Calculated properties

Crystal & Space group & Functional & Remark & Lowest zone-center optical phonon frequency (negative if imaginary) [cm⁻¹] \\
\hline
Ir$_{2}$P$_{2}$Y & P4/nmm, tetragonal & DFT (PBEsol) & - & 68.60 \\
CuO$_{4}$Sr & P$\bar{1}$, triclinic & MACE-MPA-0 (machine-learned potential) & doubtful: it relaxed to a cell whose proportions differ from the given one's by over 8% & 75.30 \\
In4GaP2As3 & C2 & PET-MAD-S 1.6 (machine-learned potential) & - & 69.08 \\
BiIn$_{2}$Ti$_{5}$ & I4/mmm, tetragonal & DFT (PBEsol) & - & 90.67 \\
PbSSeSn & R3m, rhombohedral & DFT (PBEsol) & - & 40.09 \\
S$_{2}$Sc$_{6}$Se$_{3}$Si & C2/m, monoclinic & PET-OMAD-S (machine-learned potential) & - & 116.3 \\
Sc5PdNi4 & P4/mmm & SevenNet-0 (machine-learned potential) & - & 36.74 \\
InLa$_{4}$Te$_{3}$ & I4/mmm, tetragonal & MACE-MPA-0 (machine-learned potential) & - & 50.50 \\
ZrBrCl & P21/m & PET-OMat-S+D3(BJ) (machine-learned potential) & - & 107.4 \\
MgZrIrIn & F-43m & DFT (PBEsol) & - & 129.7 \\
AgIn$_{2}$Sc$_{3}$ & P$\bar{3}$m1, trigonal & PET-OMat-S (machine-learned potential) & - & 41.46 \\
GaPd$_{2}$Sc$_{2}$ & Immm, orthorhombic & SevenNet-0 (machine-learned potential) & - & 57.85 \\
CoIrTa$_{4}$ & P4/mcc, tetragonal & PET-OMat-S (machine-learned potential) & - & 74.72 \\
Ga$_{2}$RuSc$_{6}$ & P$\bar{6}$2m, hexagonal & PET-OMat-S (machine-learned potential) & - & 74.82 \\
C$_{3}$O$_{2}$Zr$_{6}$ & C2/m, monoclinic & MACE-MPA-0 (machine-learned potential) & - & 140.2 \\
NiSi$_{2}$Sr & R$\bar{3}$m, rhombohedral & DFT (PBEsol) & - & 127.5 \\
Ni2AuCuSn4 & P-3m1 & MACE-MPA-0 (machine-learned potential) & - & 57.95 \\
BaRhZn$_{2}$ & R3m, rhombohedral & DFT (PBEsol) & - & 41.65 \\
Al$_{3}$Co & P4$_{2}$/mnm, tetragonal & DFT (PBEsol) & - & 63.73 \\
GeHfIr & P6$_{3}$mc, hexagonal & PET-OMat-S (machine-learned potential) & - & 71.62 \\
CoCu$_{2}$Ni & R$\bar{3}$m, rhombohedral & DFT (PBEsol) & - & 96.68 \\
AgBaInP$_{2}$ & C2/m, monoclinic & DFT (PBEsol) & - & 33.37 \\
Ag$_{2}$GeMgSe$_{4}$ & I$\bar{4}$, tetragonal & DFT (PBEsol) & - & 19.09 \\
Al$_{3}$Ca$_{3}$NiSi$_{2}$ & P$\bar{6}$2m, hexagonal & DFT (PBEsol) & - & 134.3 \\